At the r2SCAN meta-GGA level, Li2 Lu1 O4 Sc1 [P2_1/m, #11] shows a V/N of 10.9 Å³/atom.

According to GGA-PBE, As2 La4 Rh3 Te2 [Imm2, #44] has a V/N of 25.1 Å³/atom.

According to r2SCAN+rVV10, Be1 Si1 Te3 [Pcca, #54] has a V/N of 30.0 Å³/atom.

At the r2SCAN meta-GGA level, Fe1 Ga1 Nb1 [P-62m, #189] shows a V/N of 14.8 Å³/atom.

At the r2SCAN meta-GGA level, Au1 Pd1 Pt1 [P4/nmm, #129] shows a V/N of 15.9 Å³/atom.

At the r2SCANh level, Ag1 Mn1 Na1 Te2 [Fdd2, #43] shows a V/N of 30.6 Å³/atom.

At the r2SCAN meta-GGA level, Be1 Cu4 Ti1 [P6_3mc, #186] shows a V/N of 11.8 Å³/atom.

According to r2SCAN meta-GGA, Ba3 O9 Sc4 [R-3, #148] has a V/N of 14.4 Å³/atom.

At the r2SCANh level, F2 Ra2 Te1 [P-3m1, #164] shows a V/N of 31.5 Å³/atom.

At the r2SCAN meta-GGA level, Be1 Hf1 N2 [P6_3mc, #186] shows a V/N of 10.4 Å³/atom.

At the r2SCAN+rVV10 level, FeC7I2 [P2] shows a V/N of 18.6 Å³/atom.

At the r2SCAN meta-GGA level, LuHf2TaO8 [Cmc21] shows a V/N of 11.5 Å³/atom.